Relaxed structures from a DFT study of gaseous TiCl3(dmp); name: trichloro(3-dimethylaminopropyl)titanium

They can include metastable forms and fragments. An ion may have rearranged or come apart. Learned potentials proposed many of the starting structures.

The neutral form of TiCl3(dmp) (5 C, 3 Cl, 12 H, 1 N and 1 Ti atoms, singlet), relaxed in ωB97X-D3(BJ):
22
pbc="F F F"
Ti -0.202 -1.235 1.385
Cl -1.376 -2.886 2.293
Cl -0.209 0.268 3.003
Cl 1.659 -2.408 0.989
C -1.787 -0.847 0.094
C -1.65 0.394 -0.793
C -0.458 1.22 -0.327
N 0.675 0.3 -0.067
C 1.095 -0.346 -1.33
C 1.825 1.044 0.483
H -2.024 -1.769 -0.46
H -2.581 -0.727 0.851
H -1.52 0.108 -1.847
H -2.558 1.018 -0.757
H -0.158 1.99 -1.062
H -0.689 1.726 0.622
H 0.349 -1.08 -1.66
H 2.04 -0.874 -1.17
H 1.226 0.418 -2.116
H 2.223 1.745 -0.272
H 1.511 1.606 1.37
H 2.612 0.334 0.77

The cation of TiCl3(dmp) (5 C, 3 Cl, 12 H, 1 N and 1 Ti atoms, charge +1, doublet), relaxed in ωB97X-D3(BJ):
22
pbc="F F F"
Ti -0.758 1.43 0.866
Cl -1.389 2.783 -0.678
Cl -2.584 1.027 1.923
Cl 0.554 2.171 2.39
C 1.535 1.658 -0.65
C 1.327 0.363 -1.355
C 0.979 -0.751 -0.378
N -0.37 -0.558 0.256
C -0.457 -1.464 1.441
C -1.448 -0.905 -0.718
H 2.209 1.677 0.213
H 1.409 2.604 -1.184
H 2.277 0.083 -1.856
H 0.586 0.452 -2.163
H 1.718 -0.773 0.437
H 0.981 -1.74 -0.863
H -0.16 -2.48 1.14
H -1.483 -1.481 1.823
H 0.221 -1.107 2.229
H -1.39 -0.253 -1.598
H -1.328 -1.954 -1.033
H -2.429 -0.781 -0.243

The anion of TiCl3(dmp) (5 C, 3 Cl, 12 H, 1 N and 1 Ti atoms, charge -1, doublet), relaxed in ωB97X-D3(BJ):
22
pbc="F F F"
Ti -0.189 -1.306 1.369
Cl -1.424 -3.068 2.312
Cl -0.139 0.308 3.077
Cl 1.879 -2.411 1.074
C -1.85 -0.843 0.085
C -1.662 0.393 -0.804
C -0.461 1.205 -0.327
N 0.691 0.314 -0.092
C 1.108 -0.342 -1.336
C 1.821 1.068 0.46
H -2.225 -1.717 -0.477
H -2.601 -0.652 0.876
H -1.51 0.1 -1.857
H -2.545 1.06 -0.812
H -0.18 2.004 -1.048
H -0.692 1.681 0.639
H 0.341 -1.052 -1.671
H 2.029 -0.909 -1.151
H 1.284 0.408 -2.136
H 2.193 1.814 -0.272
H 1.503 1.577 1.378
H 2.63 0.368 0.713

The neutral form of TiCl2(dmp) (5 C, 2 Cl, 12 H, 1 N and 1 Ti atoms, doublet), relaxed in ωB97X-D3(BJ):
21
pbc="F F F"
Ti 0.187 0.254 1.845
Cl 1.358 -1.357 2.902
Cl 0.107 2.462 2.3
C -1.692 -0.458 1.22
C -1.697 -0.691 -0.296
C -0.733 0.289 -0.958
N 0.6 0.233 -0.297
C 1.276 -1.051 -0.575
C 1.453 1.346 -0.749
H -2.075 -1.326 1.781
H -2.351 0.397 1.473
H -1.399 -1.726 -0.533
H -2.692 -0.558 -0.756
H -1.105 1.317 -0.823
H -0.612 0.113 -2.044
H 0.708 -1.884 -0.143
H 1.375 -1.204 -1.664
H 2.273 -1.046 -0.114
H 1.657 1.267 -1.832
H 2.407 1.324 -0.202
H 0.954 2.3 -0.537

The cation of TiCl2(dmp) (5 C, 2 Cl, 12 H, 1 N and 1 Ti atoms, charge +1, singlet), relaxed in ωB97X-D3(BJ):
21
pbc="F F F"
Ti -0.014 0.47 1.593
Cl 0.787 -0.941 3.005
Cl 0.05 2.54 2.15
C -1.897 -0.06 1.207
C -1.502 -1.002 0.052
C -0.649 -0.28 -0.999
N 0.634 0.206 -0.377
C 1.677 -0.859 -0.405
C 1.143 1.433 -1.043
H -2.407 -0.561 2.042
H -2.473 0.818 0.872
H -0.973 -1.892 0.436
H -2.409 -1.394 -0.435
H -1.188 0.602 -1.373
H -0.411 -0.924 -1.859
H 1.29 -1.782 0.045
H 1.966 -1.058 -1.449
H 2.558 -0.527 0.16
H 1.354 1.218 -2.103
H 2.067 1.76 -0.548
H 0.395 2.233 -0.973

The anion of TiCl2(dmp) (5 C, 2 Cl, 12 H, 1 N and 1 Ti atoms, charge -1, triplet), relaxed in ωB97X-D3(BJ):
21
pbc="F F F"
Ti -1.783 -0.446 0.716
Cl -3.11 1.563 1.014
Cl -1.423 -1.999 2.543
C -1.27 -1.329 -1.283
C 0.127 -0.832 -1.69
C 0.984 -0.54 -0.455
N 0.329 0.406 0.47
C 0.219 1.744 -0.113
C 1.042 0.468 1.745
H -1.969 -1.263 -2.138
H -1.203 -2.41 -1.033
H 0.05 0.088 -2.298
H 0.709 -1.541 -2.319
H 1.994 -0.158 -0.728
H 1.125 -1.478 0.108
H -0.418 1.716 -1.006
H 1.218 2.147 -0.389
H -0.265 2.415 0.609
H 1.063 -0.532 2.199
H 0.501 1.137 2.431
H 2.079 0.845 1.616
